reaction Ru(cyclo[CCHCHCHCHCH])(chd)* → Ru(chd)* + cyclo[CCHCHCHCHCH]* on Ru(0001) precovered with 7.5 CO per nm², 1.59 nm² cell, chd: 1,3-cyclohexadiene; harmonic transition-state theory on rev-vdW-DF2 (remark: this method missed its lab check on clean surfaces' barriers; an adsorbate's ring lies on the surface, and has nearly left its metal); log10 of the forward rate constant in s⁻¹ (200 °C) 6.8; log10 of the forward rate constant in s⁻¹ (300 °C) 7.8; log10 of the forward rate constant in s⁻¹ (400 °C) 8.6
Co(CH2CHCH2)(CO)3(ads) → Co(CH2CHCH2)(CO)2(ads) + CO(ads) on the Si-terminated (111) surface of CoSi2 at a CH3 precoverage of 5.4 nm⁻², 1.49 nm² cell; harmonic transition-state theory on RPBE//rev-vdW-DF2 (remark: the surface itself rearranges; only an estimate, as no saddle converged; may be too fast, as any rise to the separated fragments isn't counted; the reactant is unbound in this method, so this means little); log10 of the forward rate constant in s⁻¹ (200 °C) 0.1; log10 of the forward rate constant in s⁻¹ (300 °C) 2.4; log10 of the forward rate constant in s⁻¹ (400 °C) 4.0
surface reaction SiBr3CH3* → SiBr3* + CH3* on the Si termination of TiSi(210) indexed with b < c < a; harmonic transition-state theory on RPBE//rev-vdW-DF2 (remark: only an estimate, as no saddle converged; the reactant is unbound in this method, so this means little); log10 of the forward rate constant in s⁻¹ (200 °C) 1.1; log10 of the forward rate constant in s⁻¹ (300 °C) 3.2; log10 of the forward rate constant in s⁻¹ (400 °C) 4.6
the reaction N2O* → N2* + O* on Rh(111) precovered with 1.9 acac per nm², 1.57 nm² cell, acac: acetylacetonate; harmonic transition-state theory on optB88-vdW//rev-vdW-DF2 (remark: the same calculation in rev-vdW-DF2 missed its lab check on clean surfaces' barriers); log10 of the forward rate constant in s⁻¹ (200 °C) 12.6; log10 of the forward rate constant in s⁻¹ (300 °C) 12.7; log10 of the forward rate constant in s⁻¹ (400 °C) 12.8; log10 of the backward rate constant in s⁻¹ (300 °C, per site at unit coverages) -9.9; log10 of the reaction probability per collision from the gas (300 °C, if the layer doesn't block it) 0.0